DFT results

formula  symmetry  case  method  remark  result  experimental value
1T-RhTe₂  -  -  r2SCAN  -  hyperbolic bandwidth 0.00 eV; C* (CIE L*C*h) 4; CIE L* 77; a* 0.00; CIE 1976 colour parameter b* -4; minimum plasma energy over polarizations 3.91 eV  -
LuOs3B  Pm-3m  -  r2SCAN  -  theoretical density 17.38 g cm⁻³; cohesion energy 7.11 eV atom⁻¹; N(EF) 1.109 per eV per atom  -
TaI2F7  C2/c  -  rev-vdW-DF2  -  cell volume per atom 21.0 Å³ per atom  -
CeCo6Ni6B6  R-3m  -  r2SCAN  -  K0 209 GPa  -
WMo3Te6Se2  P-6m2  -  r²SCAN+D4  -  cell volume per atom 24.5 Å³ per atom  -
GeOsSe  P2₁/c  element: Ge  r²SCAN+rVV10, harmonic  -  square root of the one-axis MSD of germanium atoms at 298 K from vdW-corrected r²SCAN 0.063 angstrom  -
HgPbPd  F4̄3m  -  r²SCAN, for the best-conducting or the mean polarisation  -  energy ħω_pl of the lowest plasma resonance (highest-conductivity or mean polarisation) 9.16 eV  -
LiNbO₆W  R3  -  HSE06  without LO-TO splitting  top zone-centre optical mode 1007 cm^-1  -
RbC₂H  P4/nmm  -  HSE06  -  computed direct band gap 6.24 eV  -
LiNiSb  F-43m  -  r2SCAN  -  theoretical density 6.17 g cm⁻³; E_hull (compound itself excluded from the hull) 83 meV atom⁻¹; cohesion energy 3.29 eV atom⁻¹; N(EF) 0.54 per eV per atom  -
CaCu2O3  Pmmn  -  rev-vdW-DF2  -  formation energy per atom -1.51 eV atom⁻¹  -
ClInTe  P2₁/m  -  r²SCAN+rVV10  -  formation energy per atom -0.85 eV atom⁻¹  -
LiThCuP2  P3m1  -  HSE06  -  computed direct band gap 1.49 eV; computed E_gap with SO coupling 0.99 eV  -
BaPtSb  P6̄m2  -  PBEsol  -  ωln 6.9 meV; λL (clean limit) 63 nm; clean-limit coherence length 119 nm; relative width of the superconducting gap distribution on the Fermi surface 45 %; twice the first moment of the Eliashberg function α²F(ω) 62 meV²  -
GeLi₈O₆  P6₃cm  -  r²SCAN, of the electrons alone, at long wavelengths  -  RI 1.661; birefringence 0.006  -
BrI₂Se  Imm2  -  r2SCAN  -  computed band gap Eg 0.00 eV  -
As₂Zn  I4₁22  -  HSE06  -  computed band gap Eg 1.07 eV  As2Zn (P21/c): band gap = 0.92 eV
Ga₉Ni₇  P3̄m1  -  r2SCAN  -  cell volume per atom 13.0 Å³ per atom  -
tetragonal AuBr₃Cs perovskite  I4/mmm  -  r²SCAN+rVV10  -  theoretical density 5.69 g cm⁻³; E_hull (compound itself excluded from the hull) -47 meV atom⁻¹; cohesion energy 2.83 eV atom⁻¹  -
O₄Pb₂Si  Cm  -  r2SCAN  -  formation energy per atom -2.00 eV atom⁻¹  O4Pb2Si (phase not stated): formation enthalpy = -1309 kJ/mol, or -1.938 eV/atom (crystalline state)
As₄BeSn₂Zn  I4̄  -  HSE06  -  computed band gap Eg 1.15 eV  -
Br₃K  Pa3̄  -  r²SCAN+rVV10  -  computed direct band gap 2.53 eV  -
AsPt₃Sr  P4mm  -  PBEsol  -  clean-limit coherence length 47 nm; twice the first moment of the Eliashberg function α²F(ω) 140 meV²; relative width of the superconducting gap distribution on the Fermi surface 68 %; λL (clean limit) 60 nm; ωln 9.0 meV  -
AsPSe3  R3m  -  HSE06  -  computed band gap Eg 0.70 eV  -
SiBrCl  P21/m  temperature: 300, carriers: holes, doping: 19  phonons at Γ and the response to a field (r²SCAN+rVV10)  -  static dielectric constant used in AMSET 4.2; effective polar-optical-phonon (POP) energy 22 meV  -
CdN₃O₆Rb  C2  -  r2SCAN  -  formation energy per atom -0.65 eV atom⁻¹  -
Cu₂Ge₂Y  I4/mmm  -  r2SCAN  -  highest Γ-point phonon frequency without LO–TO splitting 262 cm^-1; minimum optical vibrational frequency 65 cm^-1; frequency of Y vibrating in phase with its periodic images 120 cm^-1  -
VCrB2  Amm2  -  r2SCAN  -  formation energy per atom -0.67 eV atom⁻¹  -
Na₂S  P6̄2m  -  PBE  -  formation energy per atom -1.04 eV atom⁻¹  Na2S (cubic, Fm-3m): formation enthalpy = -372 kJ/mol (298 K)
Ba₂Sb₂Sn  Immm  -  r²SCAN+rVV10  -  cell volume per atom 35.7 Å³ per atom  -
Cl₂OPd₂  I4₁/amd  -  r²SCAN+rVV10  -  formation energy per atom -0.63 eV atom⁻¹  -
F₂MoO₄Re  P4/mmm  -  r²SCAN+rVV10  -  optical transmission window width above the lowest-energy plasmon 0.46 eV; hyperbolic bandwidth 0.97 eV; C* (CIE L*C*h) 27; CIE L* 83; a* -10; CIE 1976 colour parameter b* 25  -